Computed values

[rVV10] WTlOI4 (C2/m): energy of formation = -0.99 eV per atom
[r²SCAN] BeMgCd2Te2Se2 (Cmm2): hole mass (harmonic mean over directions) = 0.363 m_e, highest zone-centre vibration of the computed cell = 412.9 cm⁻¹, energy of mixing from BeMgCd2Te4 and BeMgCd2Se4 in the P-42m structure = 20.82 meV/atom
[HSE06] lead nickel tin oxide (PbNi2Sn2O7) (I4/mmm, #139), using the BaNi2Sn2O7 cell parameters: calculated band gap = 2.82 eV
[r²SCAN] SiGeC2 (P-4m2): volume = 11.1 Å³ per atom